Simulation summary

At the r2SCAN+rVV10 level, Fe substituting for Ge in beta-Ge3N4 in P63/m (1 in 18) shows a net spin moment of the cell of 4 μB and a largest spin moment on one atom of 3.059 μB. According to r2SCAN, La-site Eu in Ba2LaNbO6 in C2/m, monoclinic (sublattice concentration 1/4) has a net spin moment of the cell of 6 μB and a largest spin moment on one atom of 5.936 μB. According to AM05, In-site Na in WZ InAs (sublattice concentration 1/18) (remark: doubtful: the moment doesn't fit the electron count, so bands are partly filled on this k-mesh) has a net spin moment of the cell of 0.721 μB and a largest spin moment on one atom of 0.077 μB. According to r2SCAN+D3(BJ), Cd substituting for B in CaB2N4H16 in C2/m (1 in 6) has a net spin moment of the cell of 1 μB and a largest spin moment on one atom of 0.296 μB. According to mBJ, a neutral missing Si atom (site 4 of 6) in SnGe3Si6 in Cm, monoclinic (30-atom supercell) (remark: doubtful: the moment doesn't fit the electron count, so bands are partly filled on this k-mesh) has a net spin moment of the cell of 0.606 μB and a largest spin moment on one atom of 0.084 μB. At the r2SCAN level, Cl-site Se (3-fold site) in CsBeCl3 in C2/m, monoclinic (sublattice concentration 1/18) shows a net spin moment of the cell of 1.001 μB and a largest spin moment on one atom of 0.530 μB. At the PBEsol level, a neutral P vacancy (site 1 of 3) in Al7P6As in Imm2 (28-atom cell) (remark: doubtful) shows a net spin moment of the cell of 0.333 μB and a largest spin moment on one atom of 0.031 μB. At the r2SCAN+rVV10 level, I-site Se (1-fold site) in RbC2N2I3 in Pmmn, orthorhombic (sublattice concentration 1/12) shows a net spin moment of the cell of 1 μB and a largest spin moment on one atom of 0.227 μB. According to HSE06, a neutral missing O atom (next to 1 Cu and 3 Ga) in CuInGa4O8 in F-43m, cubic (28-atom supercell) has a net spin moment of the cell of 0.000 μB and a largest spin moment on one atom of 0.000 μB. According to PBEsol, a neutral Rb interstitial in Rb3NiF7 in P4/mbm, tetragonal (44-atom supercell) has a net spin moment of the cell of 1 μB and a largest spin moment on one atom of 0.218 μB. At the LDA level, a neutral O vacancy (site 1 of 2) in Tl2Cr2PbO8 in R-3m (26-atom cell) shows a net spin moment of the cell of 0.000 μB and a largest spin moment on one atom of 0.000 μB. At the TM level, B-site O (site 1 of 5) in MgB7 in C2/m, monoclinic (sublattice concentration 1/56) (remark: doubtful: the moment doesn't fit the electron count, so bands are partly filled on this k-mesh) shows a net spin moment of the cell of 0.883 μB and a largest spin moment on one atom of 0.097 μB. According to r2SCAN, vanadium-site Pd (site 2 of 4) in SrV4O10 in P-1, triclinic (sublattice concentration 1/8) has a net spin moment of the cell of 3 μB and a largest spin moment on one atom of 0.635 μB. At the PBEsol level, Mg-site Ta in antifluorite Mg2Ge in Fm-3m, cubic (sublattice concentration 1/32) (remark: doubtful: the moment doesn't fit the electron count, so bands are partly filled on this k-mesh) shows a net spin moment of the cell of 0.778 μB and a largest spin moment on one atom of 0.269 μB. At the r2SCAN level, As-site Ge in K2NaInAs2 in C2/c, monoclinic (sublattice concentration 1/8) shows a net spin moment of the cell of 1 μB and a largest spin moment on one atom of 0.356 μB. At the r2SCAN level, Co-site Zn in L21 Co2FeAl (sublattice concentration 1/16) (remark: doubtful) shows a net spin moment of the cell of 42.13 μB.